Simulation summary

| Formula | Case | Functional | Remark | Molecular ΔE_ads (negative for binding) [eV] |
|---|---|---|---|---|
| TiN (100), bare | MoO2Cl2 adsorbed on a full inhibitor layer of butylamine (bound by BuNH2 → C4H10N* + ½ H2; 5.6 per nm²), less one molecule per cell,, 1.78 nm² cell | rev-vdW-DF2//r²SCAN+rVV10 | not checked against measurements | -4.22 |
| Cu (111), bare | RuO4 adsorbed on a full inhibitor layer of butyltrihydroxysilane (bound by Si(nBu)(OH)3 → SiC4H11O3* + ½ H2; 5.4 per nm²), less one molecule per cell,, 1.48 nm² cell | r²SCAN+rVV10 | not checked against measurements; includes a rearrangement of the surface; it binds more strongly between the inhibitors; the reference layer relaxed to a lower form | -0.80 |
| amorphous HfO₂ with 6.7 OH/nm² | (cyclopentadienyl)tris(dimethylamido)hafnium adsorbed on a full inhibitor layer of CF3COOH (bound by CF3COOH + OH* → C2O2F3* + H2O; 4.2 per nm²), less one molecule per cell,, 1.19 nm² cell | r²SCAN+rVV10 | not checked against measurements; one patch of a glass that a learned potential made | -0.96 |
| Ru (0001), bare | bis(ethylcyclopentadienyl)ruthenium adsorbed on a full inhibitor layer of benzenethiol (bound by PhSH → C6H5S* + ½ H2; 1.9 per nm²), less one molecule per cell,, 1.57 nm² cell | optB88-vdW//r²SCAN+rVV10 | not checked against measurements; the inhibitors move aside, over an unknown barrier | -1.84 |
| amorphous SiO₂ with 4.1 OH/nm² | tris(tert-butoxy)(hydroxy)silane adsorbed on a full inhibitor layer of (dimethylamino)trimethylsilane (bound by SiMe3(NMe2) + H* → SiC3H9* + C2H7N; 2.8 per nm²), less one molecule per cell,, 1.45 nm² cell | rev-vdW-DF2//r²SCAN+rVV10 | not checked against measurements; one patch of a glass that a learned potential made; the slab has a lower form | -0.87 |
| W (110), bare | tris(methylcyclopentadienyl)yttrium adsorbed on a full inhibitor layer of (dimethylamino)trimethylsilane (bound by SiMe3(NMe2) → SiC5H14N* + ½ H2; 2.0 per nm²), 1.48 nm² cell | rev-vdW-DF2//r²SCAN+rVV10 | not checked against measurements | -0.67 |
| bare Mo(110) | dimethylbis(methylcyclopentadienyl)hafnium adsorbed, 1.12 nm² cell | r²SCAN+rVV10 | the adsorbed molecule has a nearly broken bond | -2.43 |
| amorphous MoO₃ with 4.1 OH/nm² (model of the native oxide on Mo) | H2O adsorbed on a full inhibitor layer of acetic acid (bound by AcOH + OH* → C2H3O2* + H2O; 4.1 per nm²), 1.46 nm² cell | r²SCAN+rVV10 | this method missed its lab check on layers' densities and losses; one patch of a glass that a learned potential made | -0.46 |
| non-crystalline Si₃N₄ with 4.3 surface NH₂ and 4.3 surface NH per square nanometer | HfCl4 adsorbed on a full inhibitor layer of (3-aminopropyl)triethoxysilane (bound by APTES → SiC9H22NO3* + H*; 1.7 per nm²), 1.16 nm² cell | HSE06-D3(BJ)//r²SCAN+rVV10 | not checked against measurements; one patch of a glass that a learned potential made; the reference layer relaxed to a lower form; the slab has a lower form | -2.14 |
| Si(100)-(2×1), with one H on each dimer atom, carrying the product of Si-H* + Ru(C6H6)(chd) → Si-Ru(C6H6)(chd·H)* | H2 adsorbed, 1.18 nm² cell | r²SCAN+rVV10 | not checked against measurements | -0.07 |
| amorphous Al₂O₃ slab terminated by 7.2 F per nm² | HfCl4 adsorbed on a full inhibitor layer of (dimethylamino)trimethylsilane (bound by SiMe3(NMe2) → SiMe3(NMe2)*; 0.9 per nm²), 1.11 nm² cell | r²SCAN+rVV10 | not checked against measurements; includes a rearrangement of the surface; one patch of a glass that a learned potential made; the slab has a lower form | -1.43 |
| model of the native oxide film on cobalt, wurtzite CoO(0001) with bridging OH at a surface density of 5.7 nm⁻² | HfCl4 adsorbed on a full inhibitor layer of (dimethylamino)trimethylsilane (bound by SiMe3(NMe2) + H* → SiC3H9* + C2H7N; 2.8 per nm²), 1.40 nm² cell | r²SCAN+rVV10 | not checked against measurements | -0.34 |